Simulation summary

## compacted amorphous SiO2, one H2O molecule, bottleneck of one cell, ring = 10 Si + 10 O, d(bottleneck center–nearest atom) = 1.91 Å in the unperturbed host, guest–host d_min = 1.69 Å for H···O
transition-state theory on r²SCAN+rVV10 results
remark: not checked against measurements; the glass is a bond-switching model; may hold only below about 10^5 Pa; uncertain by an order of magnitude or more; a real film may be far more permeable
base-10 logarithm of the gas permeability of that cell in mol/(m·s·Pa) at 25 °C in the dilute limit: -26.1